Simulation summary

Crystal  Symmetry  System  Theory  Theoretical band-gap energy [eV]  experimental value
InScSSe  R3m, no. 160  -  mTASK  0.72  -
SrAu2CuGe  Imm2  on the lattice of SrAu2AgGe  GGA-PBEsol  0.00  -
InGa2Al2As5  I-4m2  -  HSE12s  1.57  -
Ga2Re2YC  P4/mmm, no. 123  on the lattice of YMn2Ga2C  HSE  0.00  -
HgZnSe2  Cm  at 4 GPa  GW (G0W0 from HSE06)  1.25  -
AlLuO3  Imma, no. 74  -  DFT-LDA  4.42  -
Ga2SbTeSe3  Cm, no. 8  -  HSE  0.00  -
In2Ga2As3Sb  P3m1  -  optB88-vdW  0.00  -
TlKGe  P-6m2, no. 187  -  HSE  0.00  -
VB3  R-3m, no. 166  -  vdW-DF  0.00  -
HfO2  C2/m, no. 12  on the lattice of TiO2  GGA-PBEsol  4.66  unstrained HfO2 (phase not stated): band gap = 5.5 eV
SnGaSe3  P-31m, no. 162  -0.75% biaxial strain in the (0001) plane  PBEsol+D3  0.00  -